Computed values

Compound  Space group  System  Method  Remark  Result
Ga7SeN8  Cm  middle impurity pair  HSE12s  -  computed widest gap near the Fermi level 2.017 eV; computed gap between filled and empty levels 2.017 eV
AgGa2Al5  C2/m  -  HSE12s  -  density of states within about 0.4 eV of the Fermi level 0.306 states/eV per atom
SrPt3Ga2  P6/mmm  -  r2SCAN+SOC  -  volume 18 Å³ per atom
MnAu8Cu2  -  (110)-cut slab, ~8 Å thick, indexed on the ordered crystal's axes, outermost Au replaced by Pd  r2SCAN meta-GGA  -  density of states within about 0.2 eV of the Fermi level 0.279 states/eV per atom
Ge3C2  Imm2  (110)-oriented surface, 11.4-Å-thick slab  DFT-LDA  -  ionization energy 4.8 eV
D022 VAl3  I4/mmm  Li substituting for Al (site 2 of 2), 1 in 27  DFT (PBEsol)  -  lattice constant a 3.724 Å; lattice constant c 8.296 Å; mean distance from the doped site to its 12 nearest neighbours 2.714 Å; change in volume per atom -0.150 %
ordered HfSe1.5Te0.5  C2/m  neutral Vac_Se defect (site 1 of 3), 24 atoms per supercell, pure elements as reference  r2SCAN meta-GGA  doubtful: it includes the strain energy of another functional's geometry  formation energy 4.1 eV
Rb2Co2NiS4  Fmmm  (110)-oriented surface, 9.8-Å-thick slab  HSE12s  -  ionization energy 4.3 eV
BaRhPdSb2  P4/nmm  (100) surface, 7.0 Å film  PET-MAD-S 1.6 (machine-learned potential)  -  surface energy 0.7 J/m²
UO3  P212121  (100) surface, 13.0 Å film  MACE-MPA-0 (machine-learned potential)  -  surface energy 0.7 J/m²
AgPbAsS3  P2_1/c  (001)-oriented surface, 3.6-Å-thick slab  HSE06 hybrid DFT  -  electron affinity 3.3 eV
CaTaGe  P4/nmm  -  r2SCAN+SOC  doubtful: it includes the strain energy of another functional's geometry  formation energy -0.5 eV per atom
Cu2CdSnTe4  I-42m  Se substituting for Te, 1 in 16  r2SCAN meta-GGA  -  computed widest gap near the Fermi level 0.426 eV; computed gap between filled and empty levels 0.125 eV
lithium niobate  Pm  F_O defect (2-fold site), site fraction 1/18  r2SCAN meta-GGA  -  lattice constant a 3.926 Å; lattice constant b 3.928 Å; lattice constant c 4.073 Å; mean distance from the doped site to its nearest neighbour 2.029 Å; change in volume per atom 0.301 %
ZrInSeS  R3m  (11-20) surface, 7.2 Å film  HSE06 hybrid DFT  -  density of states within about 0.2 eV of the Fermi level 0.321 states/eV per atom
GeSbTe3  -  As_Ge defect in a sheet, 14.3% As doping  DFT (PBEsol)  -  density of states within about 0.4 eV of the Fermi level 0.484 states/eV per atom
Ta8V  I4/mmm  -  rMS-RPBEl  -  density of states within about 0.2 eV of the Fermi level 1.392 states/eV per atom
stannite Cu2ZnGeTe4  -  Ag_Cu defect, site fraction 1/8  r2SCAN meta-GGA  -  lattice constant a 6.056 Å; lattice constant c 12.05 Å; mean distance from the doped site to its 4 nearest neighbours 2.721 Å; change in volume per atom 1.497 %
Ca3STe2  P-3m1  (11-20)-oriented surface, 6.4-Å-thick slab  HSE06 hybrid DFT  -  computed band gap 1.9 eV
TiMo3  Cmmm  -  HSEsol  -  computed band gap 0.0 eV
HfZr3Au2  P4mm  (110) surface, 4.6 Å film  DFT-LDA  -  work function 3.7 eV
Bi2VSbO8  I-4  -  DFT (PBEsol)  -  volume 13 Å³ per atom
Ti2CuH2  I4/mmm  (100) surface, 9.3 Å film  HSE06 hybrid DFT  -  computed band gap 0.0 eV
Sr2PdGe2  C2/m  (010) surface, 6.6 Å film  HSE06 hybrid DFT  doubtful: it includes the strain energy of another functional's geometry  surface energy 0.8 J/m²
infinite-layer CaCuO2  -  F_O defect, site fraction 1/16  BEEF-vdW  -  density of states within about 0.4 eV of the Fermi level 0.165 states/eV per atom
Bi2OS2  Cmc2_1  -  DFT (PBEsol)  -  volume 22 Å³ per atom
K2AgCuTe2  P-6m2  Hg_Ag defect, site fraction 1/4  HSE06 hybrid DFT  -  computed widest gap near the Fermi level 0.528 eV; computed gap between filled and empty levels 0.000 eV
WCoNi2  I4/mmm  Al substituting for Ni, 1 in 18  DFT (PBEsol)  -  density of states within about 0.4 eV of the Fermi level 0.760 states/eV per atom
ordered SiS0.5Se1.5  Cm  -  DFT-LDA  doubtful: it includes the strain energy of another functional's geometry  formation energy -0.4 eV per atom
LaPd4Sn6  I-42m  -  DFT (PBEsol)  -  formation energy -0.5 eV per atom
titanium disulfide  P6_3mc  2D slab, thickness 1 layer  rVV10  doubtful: the gap is so narrow that the bands may be crossed or inverted  computed smallest direct gap 0.437 eV
Sr2AlGeBi  P2_1/m  -  PET-OMAD-S (machine-learned potential)  -  volume 32 Å³ per atom